Computed values

TaTeBr9 in P21/m by r²SCAN + spin-orbit coupling → energy separation of the spin-split valence bands 0.00 meV, linear-in-k valence-band spin-splitting parameter 0.00 eV Å, spin splitting of the conduction band 0.00 meV, coefficient α of the linear-in-k spin splitting in the conduction band 0.00 eV Å
K2SbCl3F2 in P212121 by r²SCAN + spin-orbit coupling → energy separation of the spin-split valence bands 10 meV, spin splitting of the conduction band 31 meV, coefficient α of the linear-in-k spin splitting in the conduction band 0.24 eV Å
Tl2Cu2SnS4 (thallium copper tin sulfide) in Ibam by r²SCAN + spin-orbit coupling → energy separation of the spin-split valence bands 0.00 meV, linear-in-k valence-band spin-splitting parameter 0.00 eV Å, spin splitting of the conduction band 0.00 meV, coefficient α of the linear-in-k spin splitting in the conduction band 0.00 eV Å
C12H9BrN4O in P-1 by r²SCAN + spin-orbit coupling → energy separation of the spin-split valence bands 0.00 meV, linear-in-k valence-band spin-splitting parameter 0.00 eV Å, spin splitting of the conduction band 0.00 meV, coefficient α of the linear-in-k spin splitting in the conduction band 0.00 eV Å